Simulation summary

| formula | space group | case | functional | DOS within ~0.2 eV of EF [states/eV per atom] |
|---|---|---|---|---|
| orthorhombic Si7C | Amm2, no. 38 | -3.6% biaxial strain in the (001) plane | GGA-PBEsol | 0.114 |